First-principles data

crystal & space group & system & functional & remark & result \\
\hline
Ag3NbTe4 & P-43m & - & r2SCAN+rVV10 & - & calculated band gap 1.18 eV \\
CuSn12Si16As3 & P1 & - & DFT-r2SCAN & - & bulk modulus 66 GPa \\
silicon phosphide & P6_3/mmc & - & r2SCAN+rVV10 & - & bulk modulus 42 GPa \\
AlVMoO7 & Pnma & - & r2SCAN, of the electrons alone, at long wavelengths & - & birefringence 0.229; refractive index 1.850 \\
Ba6La2In4O15 & Cc & - & DFT-r2SCAN & - & net magnetic moment 0.00 μB/atom \\
Ba3SrSn4O12 & Pmmm & - & DFT-r2SCAN & - & formation energy -2.46 eV/atom \\
Co2TiSi & Fm-3m & (110) surface & DFT-r2SCAN & - & adsorption energy of H by r2SCAN -0.93 eV; adsorption energy of O by r2SCAN -1.94 eV; adsorption energy of H less that of O by r2SCAN 1.01 eV \\
BeSiAsP & Cc & start: r²SCAN & GW (G0W0 from r2SCAN) & - & calculated band gap 1.98 eV \\
Zr5AlSb3(10-10) surface & P6_3/mcm & - & RPA, on RPBE's structures & - & adsorption energy of CO in the RPA -1.75 eV \\
Sb3AsS6 & Pmc21 & (010) surface & r2SCAN+rVV10 & a learned potential puts a cut that couldn't be used 0.07 J/m² lower & semilocal electron affinity 5.43 eV; semilocal ionisation energy 6.46 eV \\
La4Nd4O7S4 & Cm & - & DFT-r2SCAN & 4f moments left out & net magnetic moment 0.00 μB/atom \\
Sr4AuCd3 & P4/mmm & - & DFT-r2SCAN & - & bulk modulus 31 GPa \\
RuTaO4 & I4_1md & - & DFT-r2SCAN & - & shear modulus 99 GPa; Young's modulus 264 GPa \\
Sr2CuO4 & I4/mmm & - & r2SCAN+rVV10 & with most of the surface rearranged & elongation of the equilibrium shape 1; flatness of the equilibrium shape 1.35; share of the equilibrium shape on its main form of face 50 %; mean surface energy of the equilibrium shape 1.03 J/m²; formation energy of a 5 nm particle -1.984 eV per atom; sphericity of the equilibrium shape 0.91 \\
SrO3 & Aea2 & - & DFT-HSE06 & - & calculated least direct gap 4.50 eV \\
RbNa3Hg & P21/m & - & r2SCAN+rVV10 & - & energy of the cheapest swap of two unlike atoms 0.16 eV \\